Computed values

Q: What does AM05 give for monoclinic Al5 Cu3(100) (C2/m, monoclinic) (9.2 Å film)?
A: The work function is 4.18 eV.

Task: estimate the HSE06 result for the (11-20) surface of InAlO3 (R3c) (10.3 Å film).
Answer: mean distance to the nearest neighbour 1.901 Å, distance between the film's outermost nuclei 9.505 Å and shortest distance between two atoms 1.790 Å

Task: estimate the rMS-RPBEl result for NbW3Se7Te (P3m1).
Answer: density of states within about 0.4 eV of the Fermi level 0.284 states/eV per atom

Q: What does r2SCAN+rVV10 give for tungsten-site vanadium in hP12-tungsten diboride (1 in 16)?
A: The substitution energy is -1.38 eV.

Task: estimate the GGA-PBEsol result for nitrogen-site sulfur (S_N) in cubic N1 Ta1 Ti3 (Pm-3m, cubic) (1 in 8).
Answer: density of states within about 0.4 eV of the Fermi level 0.671 states/eV per atom

Task: estimate the LDA result for the (11-20) surface of BaIr (R-3m) (8.7 Å film) (remark: doubtful: it includes the strain energy of another functional's geometry).
Answer: surface energy 1.04 J/m²

Q: What does HSE06 give for trigonal Al6 As1 N5 (P31m, trigonal)?
A: The theoretical band gap is 3.98 eV.

Q: What does r2SCAN+rVV10 give for neutral antisite molybdenum on the lithium sublattice (Mo_Li) (site 1 of 2) in triclinic Li1 Mo1 S2 (P-1, triclinic) (32-atom cell, from the pure elements)?
A: The defect formation energy is 3.33 eV.

Task: estimate the GGA-PBEsol result for a neutral Zr vacancy (8-fold site) in LaZr2NbO8 (C2) (24-atom cell).
Answer: theoretical widest gap near the Fermi level 2.699 eV and theoretical gap between filled and empty levels 2.699 eV

Task: estimate the PBEsol+DMFT result for zinc-site gallium (Ga_Zn) in tetragonal Ni9 Sb2 Zn1 (P4/mmm, tetragonal) (1 in 4).
Answer: largest lasting moment of a d shell in the paramagnet 0.236 μB and largest instantaneous moment of a d shell 1.011 μB

Q: What does GGA-PBEsol give for a neutral vacant antimony site (Va_Sb) (10-fold site) in trigonal Au3 In4 Sb2 (P3m1, trigonal) (36-atom cell, from the pure elements) (remark: doubtful)?
A: The defect formation energy is 0.38 eV.

Q: What does rMS-RPBEl give for indium-site thallium (Tl_In) in cubic In2 N1 Y6 (Fm-3m, cubic) (1 in 8) (remark: doubtful: it includes the strain energy of another functional's geometry)?
A: The substitution energy is 0.20 eV.

Q: What does GGA-PBEsol give for monoclinic Cd1 Mg2 Te4 Zn1 (Cm, monoclinic)?
A: The hole mass (harmonic mean over directions) is 0.350 m_e, the shear modulus (Hill average) is 13.81 GPa, the Young's modulus (Hill average) is 37.16 GPa, the highest zone-centre vibration of the computed cell is 264.6 cm⁻¹, the energy of mixing from Cd3ZnTe4 and Mg3ZnTe4 in the Cm structure is 1.102 meV/atom and the Poisson's ratio (Hill average) is 0.346.

Q: What does GGA-PBEsol give for oxygen-site nitrogen (N_O) in tetragonal Ge1 O1 Sc1 (P4/nmm, tetragonal) (1 in 8) (remark: doubtful)?
A: The density of states within about 0.4 eV of the Fermi level is 0.197 states/eV per atom.

Q: What does r2SCAN+D3(BJ)-ATM+SOC give for V4GeSiN2 (P-6m2) (remark: doubtful: it includes the strain energy of another functional's geometry)?
A: The energy of formation is -0.84 eV per atom.

Q: What does r²SCAN give for rhombohedral O8 Sr3 Ta2 (R-3m, rhombohedral) (remark: doubtful)?
A: The hole mass (harmonic mean over directions) is 2.235 m_e.